Formula	Symmetry	System	Method	Remark	Result
clean Si(001)-(2×1) under −1.5% biaxial strain	-	reaction Sn (adatom) + Si (top layer) → Sn (top layer) + Si (adatom) (an adatom's exchange into the top layer), in-plane supercell area 2.29 nm²	HSE06-D3(BJ)//r²SCAN+rVV10	not checked against measurements; a bare dimer is flat rather than buckled in some state; a spin crossing wasn't calculated	ΔE‡ (from an intermediate) 1.42 eV; reverse barrier height Eb,rev 1.14 eV; maximum uphill energy along the reaction pathway, from any state to any later one 1.42 eV
tetragonal Al4Ca	I4/mmm, tetragonal	-	r²SCAN	not checked against measurements	closed hole pocket share of the Fermi surface area 47 %; fraction of the Fermi surface area on open sheets 39 %; closed electron pocket share of the Fermi surface area 14 %
AlN(10-10) passivated with NH2 on Al and H on N, one on each top-layer atom	-	reaction N-AlEt2* + NH3 → N-AlEt(NH2)* + C2H6 (co-reactant's ligand exchange; following N-H* + AlEt3 → N-AlEt2* + C2H6; the grafted Al is bonded to one N and one NH2 of the surface), in-plane supercell area 0.93 nm²	transition-state theory on HSE06-D3(BJ)//r²SCAN+rVV10	r2SCAN+rVV10 missed its lab check on barriers; a higher saddle may lie on the way	log10(k/s⁻¹) from the adsorbed state at 300 °C -0.2; log10(k/s⁻¹) from the adsorbed state at 400 °C 1.6
bare Mo(110) versus bare amorphous Al2O3	-	initial uptake of MoCl5 after the inhibitor aniline (100 Pa; a full layer wherever it stays), precursor at 10 Pa	transition-state theory on rev-vdW-DF2//r²SCAN+rVV10 (no better than guessing on published processes)	this method missed its lab check on sticking probabilities; first steps on ideal surfaces, not a film's selectivity; one patch of a glass that a learned potential made; this approach missed its lab check on selectivity; uptake on bare Al2O3 may be too high	log10 of the uptake rate on Mo(110) over that on bare Al2O3 (400 °C) -3.4
gallium nitride	-	vacancy–germanium complex (V_Ga–Ge_Ga), charge +1, spin 3/2, about C1 symmetry, nucleus: Ga with 4 N at 1.93 to 1.94 Å, 1.93 Å from the atom with the most spin	HSE06	the ground state is unsure; the isotropic part lacks core polarization	principal value of A(⁶⁹Ga) closest to zero -34.7 MHz; gallium-69 hyperfine parameter along the principal axis of second-strongest coupling -34.9 MHz; largest-magnitude principal value of the ⁶⁹Ga hyperfine tensor -36.0 MHz
methylated amorphous SiO2 (a model of SiOCH), with 2.8 Si-CH3 and 1.4 OH per nm²	-	methylsilane adsorbed, 1.45 nm² cell, gas at 10 Pa	transition-state theory on r²SCAN+rVV10	not checked against measurements; one patch of a glass that a learned potential made; the slab may have a lower form	log10 of the equilibrium fractional coverage by the intact molecule at 250 °C, ignoring reactions -7.6
substitutional defect Zr_Mo in an unsupported 2H-MoTe2 sheet one monolayer thick	-	-	HSE06	a charge is only barely stable; such values missed their lab check	ε(0/+) − Ev 0.00 eV; Ec − ε(0/+) 1.56 eV; ε(+1/0) vs. vacuum -5.21 eV
tetragonal germanium dioxide	-	oxygen–germanium divacancy (V_O–V_Ge), charge -1, spin 1/2, about Cs symmetry, nucleus: Ge with 6 O at 1.78 to 1.95 Å, 3.34 Å from the atom with the most spin, mean of 2 alike	PBEsol on HSE06 geometries	the isotropic part lacks core polarization	a_iso(⁷³Ge) 2.33 MHz; anisotropic ⁷³Ge hyperfine coupling constant b (A∥ = a + 2b) -0.04 MHz
La_Hf in the TiN(001)/a-HfO2/TiN(001) stack	-	in a-HfO2, 8.5 Å from the outermost atomic plane of the electrode at interface 2, coordinated by 6 O, 8.6×10¹³ cm⁻²	LAK	one site in one model; not checked against measurements	defect formation energy (DFE) at the electrode's EF, w.r.t. La(dhcp) and Hf(hcp) -0.52 eV
WTe2	Pmn21	r2SCAN structure, axes a < b < c	r²SCAN + Boltzmann transport with a constant mean free path	not checked against measurements; without dispersion, so weakly bound layers or chains may lie too far apart; its Fermi surface is small, so slight doping could change this greatly	transverse orbital magnetoresistance Δρ/ρ at Bλ = 100 T nm (averaged over three axes) 3.9 %; transverse orbital magnetoresistance Δρ/ρ at Bλ = 1000 T nm (averaged over three axes) 150 %; orbital Δρ∥/ρ0 averaged over three axes at Bℓ = 100 T·nm 1.2 %; orbital Δρ∥/ρ0 averaged over three axes at Bℓ = 1000 T·nm 13 %
EtOH adsorbed on fluorinated β-Ga2O3(010), with 2.9 terminal F and 8.7 bridging F per nm²	-	molecularly adsorbed at 0.73 per nm²	r²SCAN+rVV10	the surface is metastable, as it has a lower form	shortest O_ads–Ga_surf bond distance 1.95 Å; d_min(H···F) for O-H···F hydrogen bonds donated by the adsorbate 1.55 Å; largest adsorption-induced change in C-O bond length 0.037 Å; largest adsorption-induced change in O-H bond length 0.036 Å; largest adsorption-induced change in C-H bond length -0.012 Å
amorphous InGaZnO4	-	Ga atom (bonded to 6 O; 2.68 Å from the defect) at interstitial H (charge +1; as a hydroxyl; nearest metals Zn at 2.2 Å, In at 2.6 Å, Ga at 2.7 Å, In at 2.8 Å and Ga at 2.9 Å)	r²SCAN	such values missed their lab check; a learned potential made the glass	⁷¹Ga QCC (C_Q) 18.1 MHz; quadrupole asymmetry parameter η 0.41
clean W(110)	-	reaction MoO2Cl2 → MoO2Cl* + Cl* at a full inhibitor layer of butanal (bound by butanal → C4H7O* + ½ H2; 4.0 per nm²), less one molecule per cell,, 1.48 nm² periodic slab, gas held at 10 Pa	transition-state theory on optB88-vdW//r²SCAN+rVV10	not checked against measurements; an unconfirmed saddle; with estimated vibrations	decadic logarithm of the rate coefficient in s⁻¹ for reaction out of the adsorbed state at 400 °C 11.7
amorphous In-Ga-Zn oxide (In:Ga:Zn = 5:1:6)	-	O atom (neighbours In at 2.09 Å (which has 4 O), In at 2.15 Å (5 O), In at 2.21 Å (5 O), In at 2.44 Å (6 O); 1.77 Å from the defect) at an O vacancy (charge +2; the missing O was bonded to 4 In; nearest metals In at 1.7 Å, In at 2.1 Å, In at 2.3 Å, In at 2.5 Å and Zn at 3.2 Å)	HSE06 ΔSCF on r²SCAN geometries	not checked against measurements; a learned potential made the glass; includes a lasting rearrangement of the glass; without the cell's charged background, about 0.2 eV higher per unit of positive charge	ΔBE(O 1s) relative to the O mean in the defect-free film 0.46 eV
first intermediate (IM1) of the aqueous Ga(OH)2(H2O)-SbH2 + HCl reaction (Ga–Sb cleavage, GaSb cluster model)	-	3 further explicit waters, etchant at 1 mol/L, its parts already together, a path on which the metal first binds the new group; at this point: with the bond whole and a new group other than water on the metal	B3LYP-D4/C-PCM	-	internuclear distance of the scissile Ga–Sb bond to the leaving group 2.624 Å; d(Ga–Cl) of the new bond 2.261 Å; entering group–reaction centre–leaving group bond angle 118 degrees
the aqueous cleavage of the Si-O bond of Si(OH)3-OH by HF with acetic acid	-	3 further explicit waters, etchant at 1 mol/L, its parts already together, associative path	ωB97M-V/SMD//B3LYP-D4	this method missed its lab check; the change with temperature is unreliable	Δ‡G at 80 °C (greatest increase from the reactants or any preceding local minimum) 59.8 kJ/mol; log₁₀(k_TST/s⁻¹) per bond (80 °C, [preassociated etchant] = 1 M) 4.0
gas-phase reaction SbH2(iPr) → SbH3 + propene	-	-	PBE0-D3(BJ)	not checked against measurements	reaction enthalpy ΔHr at T = 298 K 99.5 kJ/mol; reaction entropy at a temperature of 298 K and a pressure of 1 bar 148 J/(mol K)
gas-phase reaction MoOBr4 → MoOBr3 + Br	-	-	a collision-limit estimate on PBE0-D3(BJ) with Lindemann falloff	not checked against measurements	log10 of an upper bound on the rate constant in s⁻¹ at 300 °C, in 100 Pa of N2 2.3
single Ni adatom on suspended single-layer 1H-MoS2 containing one S vacancy in its upper face, at 6% biaxial tension	-	-	HSE06+rVV10 on r²SCAN+rVV10 geometries	not checked against measurements; assumes that the spin changes freely	through-sheet diffusion barrier from above, starting at the landing site 0.13 eV
monoclinic (P21/c) Hf0.5Zr0.5O2 with Si on 3.12% of the cation sites and uncompensated vacancies on 1.56% of the O sites	-	stress-free, one quasi-random Zr16Hf15SiO63 cell	r²SCAN+rVV10	-	density 7.800 g/cm^3; effective polar phonon wavenumber 353 cm^-1
interstitial O in amorphous In-Zn oxide (In:Zn = 5:1)	-	at a site where it rests at charge 0 as a peroxide ion, with O bonded to Zn at 1.95 Å, In at 2.36 Å, and O bonded to Zn at 2.12 Å, In at 2.15 Å	HSE06	a learned potential made the glass; not checked against measurements, and a related check on crystals missed; a single hole may be bound too weakly; one site in one model	effective correlation energy U -1.42 eV
bare Mo(110)	-	surface Mo atom (bonded to 10 Mo, and to C of the adsorbate; level with the adsorbate-free surface's top heavy atom; one of 4 alike) beside reacted CF2 (split into CF (on Mo) and F (on Mo)), coverage 0.89 per nm²	r²SCAN on r²SCAN+rVV10 geometries	other products may be lower	ground-state partial charge on Mo from Bader analysis 0.27 e; Bader charge on Mo in the core-hole state, including the charge of the hole -0.20 e; initial-state ΔBE(Mo 3d5/2) range across like atoms (max − min) 0.16 eV
Al(N(CH3)2)F(ad) → AlF(ad) + N(CH3)2(ad) (γ-TiAl(110) slab, Al termination)	-	-	r²SCAN+rVV10//rev-vdW-DF2	this method puts whole depositions too far uphill; the slab's lower magnetic state isn't used	reaction energy at infinite separation of the adsorbed species 0.48 eV
molecular O2 interstitial defect in amorphous InZnO (In/Zn = 1/1)	-	at a void-edge site hosting molecular O2 (S = 1) at q = 0, neither O coordinated to a metal, EF = EC, O2 gas reference	HSE06	a learned potential made the glass; not checked against measurements, and a related check on crystals missed; without dispersion; one site in one model	formation energy at charge 0 0.97 eV; formation energy at charge -1 0.51 eV; formation energy at charge -2 0.53 eV
clean Ru(0001)	-	ordered monolayer of the alkyne C8H6 (R-C≡CH → RCC* + ½ H2, R = phenyl), coverage 3.17 molecules nm⁻², 1 per surface cell	BEEF-vdW on rev-vdW-DF2 geometries	not checked against measurements	energy of reaction per attached molecule starting from the unfunctionalised substrate and the gas (negative if downhill) -2.24 eV; bare-surface work function Φ0 5.23 eV
bare Cu(111)	-	bis(ethylcyclopentadienyl)ruthenium adsorbed, 0.88 nm² cell	transition-state theory on rev-vdW-DF2//r²SCAN+rVV10	this method missed its lab check on desorption	Arrhenius activation energy of molecular desorption at 250 °C 0.83 eV; log10 of the rate constant for non-dissociative desorption in s⁻¹ at 150 °C 6.8; log10 of the rate constant for non-dissociative desorption in s⁻¹ at 250 °C 8.8; log10 of the rate constant for non-dissociative desorption in s⁻¹ at 350 °C 10.0; log10 of the rate constant for non-dissociative desorption in s⁻¹ at 450 °C 10.9
the first transition state in the aqueous cleavage of the Si-N bond of Si(NH2)2(OH)-NH2 (a cluster model of silicon nitride) by water	-	3 further explicit waters, in pure water, associative path; at this point: Si-O forms and 2 H transfers	B3LYP-D4/C-PCM	-	internuclear distance of the scissile Si–N bond to the leaving group 1.969 Å; magnitude of the unstable-mode frequency 956 cm^-1; r(Si–O, forming) 1.983 Å; angle between the incoming and leaving groups at the reaction center 179 degrees
gaseous SbH2	-	name: antimony dihydride	binary-encounter-Bethe (BEB) theory on Hartree-Fock orbitals with an ωB97M-V threshold	not checked against measurements	Maxwell-averaged electron ionisation rate coefficient ⟨σv⟩ at Te = 2 eV 4.3e-16 m³/s; Maxwell-averaged electron ionisation rate coefficient ⟨σv⟩ at Te = 3 eV 2.7e-15 m³/s; Maxwell-averaged electron ionisation rate coefficient ⟨σv⟩ at Te = 5 eV 1.4e-14 m³/s; Maxwell-averaged electron ionisation rate coefficient ⟨σv⟩ at Te = 10 eV 5.7e-14 m³/s
isolated Zn⁰–Xe⁰ atom pair	-	lowest-energy state found, with respect to the isolated atoms	scalar-relativistic Hartree-Fock	not checked against measurements	interaction potential at an internuclear distance of 0.3 Å 9722.6 eV; interaction potential at an internuclear distance of 0.35 Å 6555.0 eV; interaction potential at an internuclear distance of 0.4 Å 4621.1 eV; interaction potential at an internuclear distance of 0.45 Å 3257.4 eV; interaction potential at an internuclear distance of 0.5 Å 2334.9 eV; interaction potential at an internuclear distance of 0.6 Å 1299.7 eV
bare TiN(100)	-	surface Ti atom (bonded to 5 N, and to Cl of the adsorbate; 0.1 Å below the adsorbate-free surface's top heavy atom; one of 4 alike) beside intact adsorbed HfCl4, coverage 0.86 per nm²	r²SCAN+rVV10	-	distance from Ti to its nearest bonded N neighbour 2.04 Å; longest Ti-N bond distance 2.23 Å; d(Ti–Cl_ads) 2.61 Å
4H-silicon carbide	P63mc, hexagonal	phosphorus–carbon complex (P_Si–C_Si), 4H polytype, charge +1, C1 symmetry, local vibrational mode: the 3rd highest of 7, mostly of atoms other than the defect's C and P, in a phonon gap	PBEsol at r²SCAN's lattice	its lab check passed, but had no case like this	harmonic vibrational wavenumber 699 cm^-1
SiI3N(CH3)2 on Si-terminated tetragonal MoSi2(112)	-	-	detailed balance with unit sticking on r²SCAN+rVV10//rev-vdW-DF2	the same calculation in rev-vdW-DF2 missed its lab check on binding energies	log10 of the thermal desorption rate constant k_des in s⁻¹ at 200 °C 7.1; log10 of the thermal desorption rate constant k_des in s⁻¹ at 300 °C 9.2; log10 of the thermal desorption rate constant k_des in s⁻¹ at 400 °C 10.6